Computed values

When palladium monoantimonide in F4̄3m, No. 216 is calculated with PBE, the ΔE_f is -0.05 eV per atom. We ran PET-OMat-S (machine-learned potential) on Pt₂Ge in Pnma, No. 62 and found that its ΔE_f is -0.35 eV per atom. When CsCuI₃ in P6₃/mmc, No. 194 is calculated with r²SCAN (remark: doubtful: it includes the strain energy of another functional's geometry), the ΔE_f is -0.91 eV per atom. When Rb₂InScF₆ in Fm3̄m, No. 225 is calculated with r²SCAN (remark: doubtful: it includes the strain energy of another functional's geometry), the ΔE_f is -3.27 eV per atom. We ran PBE on InGaAs₂ in Cm, No. 8 and found that its ΔE_f is -0.26 eV per atom. When LaGeSi in I-4m2 is calculated with LDA, the ΔE_f is -0.72 eV per atom. When LaTi₂BiO₆ in R32, No. 155 is calculated with LDA (remark: doubtful: it includes the strain energy of another functional's geometry), the ΔE_f is -3.04 eV per atom. When vanadium diarsenide in P6₂22, No. 180 is calculated with WC (remark: doubtful: it includes the strain energy of another functional's geometry), the ΔE_f is -0.04 eV per atom. When Nb₂ZrC in P6₃/mmc, No. 194 is calculated with PBE, the ΔE_f is -0.34 eV per atom. When LaYAl₂O₆ in R32, No. 155 is calculated with PBE, the ΔE_f is -3.26 eV per atom. We ran PET-OMat-S (machine-learned potential) on W4S5Se3 in Pm (Pm order with 35% unlike pairs) (remark: doubtful: it includes the strain energy of another functional's geometry) and found that its ΔE_f is -0.69 eV per atom. When cobalt monoarsenide in Pnma, No. 62 is calculated with PBE, the ΔE_f is -0.29 eV per atom. When it is measured, the formation enthalpy is -13.6 kcal/mol (CoP type, 298 K). When Ta4CoP in P4/mcc is calculated with PBE, the ΔE_f is -0.47 eV per atom. When Sn₅Ge₃O₈ in P4mm, No. 99 (17% unlike-species pairs, P4mm ordering) is calculated with SevenNet-l3i5 (machine-learned potential) (remark: doubtful: it includes the strain energy of another functional's geometry), the ΔE_f is -1.17 eV per atom. When CoNi₃Si₈ in I4/mmm, No. 139 is calculated with rev-vdW-DF2 (remark: doubtful: it includes the strain energy of another functional's geometry), the ΔE_f is -0.38 eV per atom. We ran PBE+D3(BJ) on BiTaC₂ in R3m, No. 160 and found that its ΔE_f is 0.71 eV per atom. We ran PBE on CrFe₁₂Si₃ in Pm3̄m, No. 221 and found that its ΔE_f is -0.23 eV per atom. When ZnCdV₂O₇ in C2/m, No. 12 (67% unlike-species pairs, C2 ordering) is calculated with PBEsol, the ΔE_f is -2.04 eV per atom. We ran PBEsol on Be₂Ta₃ in P4/mbm, No. 127 and found that its ΔE_f is -0.16 eV per atom. We ran PBEsol on VWO₅ in Pmn2₁, No. 31 and found that its ΔE_f is -2.26 eV per atom. When CrO3 in Ama2 is calculated with PBE+D3(BJ), the ΔE_f is -1.61 eV per atom. Measurements on it find a formation enthalpy of -589.5 kJ/mol, or -1.527 eV/atom (298.15 K). We ran BLYP on MoReS4 in P-3m1 (remark: doubtful: it includes the strain energy of another functional's geometry) and found that its ΔE_f is -0.46 eV per atom. When PbZn₅S₃Se₃ in Cm, No. 8 is calculated with PET-MAD-S 1.6+D3(BJ) (machine-learned potential), the ΔE_f is -0.81 eV per atom. When Sr₂PdWO₆ in Fm3̄m, No. 225 is calculated with PBEsol, the ΔE_f is -2.19 eV per atom.